GGA-PBEsol run on GaRhZrMg (space group F-43m, cubic) finished: real refractive index (193 nm) = 1.355, k (193 nm) = 2.018
r2SCAN meta-GGA run on Al8NbHf3 (space group Cm, monoclinic), substitutional Ga on the Al site (site 2 of 4), 1 of 24 replaced finished: cell parameter a = 9.038 Å, cell parameter along the b axis = 5.219 Å, cell parameter along the c axis = 9.028 Å, ⟨dNN⟩ (dopant site, 6-fold coordination) = 2.614 Å, ΔV/V (per-atom volumes) = -0.203 %
r2SCAN meta-GGA run on Sc2Ba2O5 (space group C2/c, monoclinic), substitutional N on the O site (site 2 of 4), 1 of 20 replaced finished: total magnetic moment per cell = 1 Bohr magnetons, highest spin moment of any atom = 0.724 Bohr magnetons
HSE06 hybrid DFT run on Sn2Rh3CoSc2 (space group Fmmm, orthorhombic) finished: V/N = 16.0 Å³ per atom
SOGGA11 run on Ti5Se4 (space group I4/m) finished: density of states within about 0.4 eV of the Fermi energy = 0.804 states/eV per atom
HSE06 hybrid DFT run on sigma-Ni2P2O7, neutral O vacancy defect (site 1 of 4), 44-atom supercell, referenced to the pure elements (remark: not the ground state; doubtful: it includes the strain energy of another functional's geometry) finished: formation energy E_f = 3.89 eV
HSE06 hybrid DFT run on HPbOI (space group C2/m, monoclinic), neutral H vacancy defect, 32-atom supercell, referenced to the pure elements (remark: doubtful: it includes the strain energy of another functional's geometry) finished: formation energy E_f = 2.85 eV
GGA-PBEsol run on TiScMgS4 (space group Imma, orthorhombic) finished: bulk modulus B0 = 74 GPa